Calculated properties

- *CF4 → *CF3 + *F over Ir(100): rev-vdW-DF2 (remark: this method missed its lab check) activation barrier relative to the adsorbed reactant 1.97 eV, Ea,app (from the gas-phase reactant) 1.81 eV